compound, symmetry, system, method, remark, specific surface energy [J/m^2]
MoWTa2Si8(010) slab, No. 35, 8.0 Å film, PET-OMAD-S (machine-learned potential), -, 2.24
NaNCO(11-20) slab, No. 160, 5.2 Å film, LAK, doubtful: it includes the strain energy of another functional's geometry, 0.34
Ni2KSe2(101) slab, No. 139, 11.1 Å film, PET-OMat-S (machine-learned potential), -, 0.30
WMo, Cmmm, "(010) surface, 4.4 Å film", RPBE, doubtful: it includes the strain energy of another functional's geometry, 2.74